Computed values

formula  space group  case  theory  remark  substitution energy E_sub [eV]
monoclinic Pb2 Se1 Te1  Pm, No. 6  Sb_Te (site 2 of 3), 1 in 6  PET-OMat-S (machine-learned potential)  -  1.31
monoclinic Cr2 Fe1 Te4  C2/m, No. 12  Bi_Te (5-fold site), 1 in 16  PET-OMat-S (machine-learned potential)  -  0.92
monoclinic Al3 Ga3 N7 Sc1  Cm, No. 8  Cd_Al (site 2 of 3), 1 in 9  r²SCAN  -  5.79
triclinic Au2 Cu13  P-1, No. 2  Ag_Au, 1 in 4  SevenNet-l3i5 (machine-learned potential)  -  0.41
Mg2InSbN4  Pmn21  As substituting for Sb, 1 in 4  MS1  doubtful: it includes the strain energy of another functional's geometry  -0.54
monoclinic Al1 N6 Sc3 Y2  C2, No. 5  Cd_Sc (site 2 of 3), 1 in 9  r²SCAN  -  5.80
rhombohedral Bi2Se3  R-3m  Al dopant on a Bi site, substitution level 1/14  DFT-LDA  doubtful: it includes the strain energy of another functional's geometry  -0.97
monoclinic As1 Ga4 In4 P7  Cm, No. 8  Cd_In (site 1 of 4), 1 in 12  PET-OMat-S (machine-learned potential)  -  0.61
orthorhombic Al1 Ga3 Sb4  C2221, No. 20  Pb_Al, 1 in 4  r²SCAN  doubtful  1.41
cubic Co2 Ge1 Mn1  Fm-3m, No. 225  Al_Mn, 1 in 8  SevenNet-l3i5 (machine-learned potential)  -  -0.49
cubic C1 In2 La6  Fm-3m, No. 225  Zn_In, 1 in 8  vdW-DF2  doubtful: it includes the strain energy of another functional's geometry  0.83
Mg2YPd5  I4/mmm  Cd substituting for Mg, 1 in 8  HSE  -  0.63
orthorhombic Ca1 O5 V2  Pmmn, No. 59  S_O (next to 1 V), 1 in 20  HSE  not the ground state  3.23
monoclinic Al7 As6 In1 P2  Pm, No. 6  Cd_Al (site 6 of 7), 1 in 14  r²SCAN  -  1.77
rhombohedral Mg1 Sc4 Se8 Y1  R3m, No. 160  Cl_Se (next to 1 Mg and 3 Sc), 1 in 16  GGA-PBEsol  -  0.16
monoclinic Ge1 Sc3 Te2  C2/c, No. 15  Sb_Ge, 1 in 6  GGA-PBEsol  -  -0.14
MgMnAu2  P4/mmm  Zn substituting for Mn, 1 in 8  GAM  doubtful: it includes the strain energy of another functional's geometry  0.03
VCr2AlB4  Pmmm  Zr substituting for V, 1 in 4  r²SCAN  -  1.10
monoclinic Al2 Ga3 P5  C2, No. 5  Sn_P (site 3 of 3), 1 in 15  r²SCAN  -  2.85
tetragonal copper(II) aluminate  I41/amd, No. 141  C_Al, 1 in 8  GGA-PBEsol  -  6.49
rhombohedral potassium bisulfide  R3m, No. 160  Na_K, 1 in 12  r²SCAN  -  0.47
K2N2F  P-1  C substituting for N, 1 in 14  HSE  -  -0.89
tetragonal distrontium stannate  P42/ncm, No. 138  Ge_Sn, 1 in 4  MS-B86bl  doubtful: it includes the strain energy of another functional's geometry  0.01
triclinic As5 In6 Sb1  P-1, No. 2  S_As (site 2 of 3), 1 in 10  r2SCAN+D3(BJ)  -  -1.24
trigonal dihafnium sulfide  P-3m1, No. 164  Zr_Hf, 1 in 18  TM  doubtful: it includes the strain energy of another functional's geometry  -0.13
monoclinic Mo1 S3 Se7 Ta4  Cm, No. 8  Sb_S (site 1 of 3), 1 in 9  r2SCAN+SOC  doubtful: it includes the strain energy of another functional's geometry  2.64
PtAu  R-3m  Ni substituting for Pt, 1 in 16  GGA-PBEsol  -  0.27
monoclinic Ir1 Mg2 Zn2  C2/c, No. 15  In_Zn, 1 in 12  DFT-LDA  doubtful: it includes the strain energy of another functional's geometry  0.37
t-zirconium oxide  -  Ca_Zr, 1 in 16  MACE-MPA-0 (machine-learned potential)  -  4.56
hexagonal Ga6 Ti1  P63/mmc, No. 194  Sc_Ti, 1 in 6  r²SCAN  -  -0.38
C15 TaCo2  Fd-3m, No. 227  Rh_Co, 1 in 16  r²SCAN  -  -0.21
tetragonal Mg1 Nb1 Pd6  P4/mmm, No. 123  Mo_Nb, 1 in 4  SG4  doubtful: it includes the strain energy of another functional's geometry  1.60